ScTiRh2 [P4/mmm, No. 123] was studied in r²SCAN, where its interband ε2 (3 eV) equals 15 and its interband ε2 (5 eV) equals 13.
Ti4Nb3Al [P4/mmm, No. 123] was studied in r²SCAN, where its interband ε2 (3 eV) equals 16 and its interband ε2 (5 eV) equals 11.
Within r²SCAN, AgAu2Al2 [P4/mbm, No. 127] is found to have an interband ε2 (3 eV) of 8.4 and an interband ε2 (5 eV) of 2.9.
Heusler Pd2HfIn was studied in r²SCAN, where its interband ε2 (3 eV) equals 9.7 and its interband ε2 (5 eV) equals 11.
Ca4BiAsN [Cmcm, No. 63] was studied in r²SCAN+rVV10, where its interband ε2 (0.5 eV) equals 20, its interband ε2 (0.75 eV) equals 11, its interband ε2 (1 eV) equals 10, its interband ε2 (1.25 eV) equals 5.6, its interband ε2 (1.5 eV) equals 3.7 and its interband ε2 (2 eV) equals 0.18.
Y3CSb [P4/mbm, No. 127] was studied in r²SCAN, where its interband ε2 (0.5 eV) equals 18, its interband ε2 (0.75 eV) equals 17, its interband ε2 (1 eV) equals 29, its interband ε2 (1.25 eV) equals 21, its interband ε2 (1.5 eV) equals 15 and its interband ε2 (2 eV) equals 8.8.
Within r²SCAN+rVV10, La4TeSeS2 [P2/m] is found to have an interband ε2 (0.5 eV) of 82, an interband ε2 (0.75 eV) of 40, an interband ε2 (1 eV) of 30, an interband ε2 (1.25 eV) of 12, an interband ε2 (1.5 eV) of 5.8 and an interband ε2 (2 eV) of 2.5.
Within r²SCAN, YPdSn [Pnma, No. 62] is found to have an interband ε2 (3 eV) of 10 and an interband ε2 (5 eV) of 7.8.